According to DFT-PBE, BaCaGa2Bi2 in P2/m has a DOS near E<sub>F</sub> (about ±0.2 eV) of 0.351 states/eV per atom.
At the optB88-vdW level, RuNi in Cmmm shows a DOS near E<sub>F</sub> (about ±0.2 eV) of 1.831 states/eV per atom, an average Fermi velocity of 2.797 10⁵ m/s and a maximum site-projected spin moment of 0.002 Bohr magnetons.
According to MS2, a 2D slab of PbSnGeSe<sub>4</sub> has a DOS near E<sub>F</sub> (about ±0.2 eV) of 0.371 states/eV per atom.
According to DFT-PBEsol, SrGa<sub>2</sub>H<sub>2</sub> in P-3m1 (keeping the BaGa<sub>2</sub>H<sub>2</sub> lattice) has a DOS near E<sub>F</sub> (about ±0.2 eV) of 0.046 states/eV per atom.
At the DFT-r2SCAN level, VCo<sub>2</sub>Si<sub>6</sub> in P-3m1 shows a DOS near E<sub>F</sub> (about ±0.2 eV) of 0.337 states/eV per atom.
According to DFT-PBE, BaPd<sub>2</sub>SbBi in Pmm2 has a DOS near E<sub>F</sub> (about ±0.2 eV) of 0.558 states/eV per atom.
According to DFT-PBE, NbTa3 in P4/mmm has a DOS near E<sub>F</sub> (about ±0.2 eV) of 1.355 states/eV per atom and an average Fermi velocity of 5.238 10⁵ m/s.
At the vdW-DF-cx level, VNbO<sub>4</sub> in Cmmm shows a DOS near E<sub>F</sub> (about ±0.2 eV) of 0.567 states/eV per atom, a spin polarization near the Fermi level of 82.07 % and a maximum site-projected spin moment of 1.448 Bohr magnetons.
According to DFT-PBE, FeSb<sub>2</sub> in Pnnm has a DOS near E<sub>F</sub> (about ±0.2 eV) of 0.807 states/eV per atom, a spin polarization near the Fermi level of -65.28 % and a maximum site-projected spin moment of 1.049 Bohr magnetons.
At the PBE+D3(BJ) level, WReS<sub>3</sub>Se in P3m1 shows a DOS near E<sub>F</sub> (about ±0.2 eV) of 0.461 states/eV per atom, a spin polarization near the Fermi level of 19.07 % and a maximum site-projected spin moment of 0.473 Bohr magnetons.
According to DFT-r2SCAN, As<sub>3</sub>Se<sub>2</sub>S in P-3m1 has a DOS near E<sub>F</sub> (about ±0.2 eV) of 0.523 states/eV per atom.
At the PBE+D3(BJ) level, SnWS4 in Cm shows a DOS near E<sub>F</sub> (about ±0.2 eV) of 0.321 states/eV per atom.
At the DFT-r2SCAN level, AuAg2In2 in Aea2 shows a DOS near E<sub>F</sub> (about ±0.2 eV) of 0.362 states/eV per atom.
According to revTPSS, Mo<sub>2</sub>NbN<sub>3</sub> in P-6 (+0.75% uniaxial deformation along [0001]) has a DOS near E<sub>F</sub> (about ±0.2 eV) of 0.799 states/eV per atom.
At the DFT-PBEsol level, In in Pm-3m shows a DOS near E<sub>F</sub> (about ±0.2 eV) of 0.533 states/eV per atom.
At the DFT-PBEsol level, ordered W<sub>0.6</sub>Mo<sub>0.4</sub>N in P-6m2 (+1.6% uniaxial deformation along [11-20]) shows a DOS near E<sub>F</sub> (about ±0.2 eV) of 0.561 states/eV per atom, an energy relative to the unstrained structure of 4.099 meV per atom and an axial stress under uniaxial loading (tensile positive) of 8.046 GPa.
At the optB88-vdW level, Pb2GeGa5 in P3m1 (on the lattice of Sn2GeGa5) (remark: doubtful) shows a DOS near E<sub>F</sub> (about ±0.2 eV) of 0.355 states/eV per atom.
At the optB88-vdW level, TaW<sub>7</sub> in P2/m shows a DOS near E<sub>F</sub> (about ±0.2 eV) of 0.419 states/eV per atom.
According to DFT-PBEsol, Zr<sub>2</sub>CN in R-3m ((0001)-plane biaxial strain: +1%) has a DOS near E<sub>F</sub> (about ±0.2 eV) of 0.255 states/eV per atom, an average Fermi velocity of 8.083 10⁵ m/s, an energy relative to the unstrained structure of 3.826 meV per atom and an average in-plane stress (tensile positive) of 5.000 GPa.
At the vdW-DF-cx level, Ag<sub>2</sub>AuSn in P3m1 (+1.5% biaxial strain in (0001), no Poisson relaxation) (remark: doubtful) shows a DOS near E<sub>F</sub> (about ±0.2 eV) of 0.305 states/eV per atom.
At the DFT-PBEsol level, HfMoCo<sub>4</sub> in F-43m (keeping the TiMoCo<sub>4</sub> lattice) shows a DOS near E<sub>F</sub> (about ±0.2 eV) of 1.466 states/eV per atom.
At the DFT-PBEsol level, hexagonal FeTe in P63/mmc (remark: doubtful) shows a DOS near E<sub>F</sub> (about ±0.2 eV) of 1.438 states/eV per atom and an average Fermi velocity of 2.305 10⁵ m/s.
At the r²SCAN+rVV10 level, TiWO<sub>4</sub> in I-4m2 ((001)-plane biaxial strain: -1.5%) shows a DOS near E<sub>F</sub> (about ±0.2 eV) of 0.263 states/eV per atom.
According to DFT-PBEsol, Ga3PSb2 in P3m1 has a DOS near E<sub>F</sub> (about ±0.2 eV) of 0.048 states/eV per atom.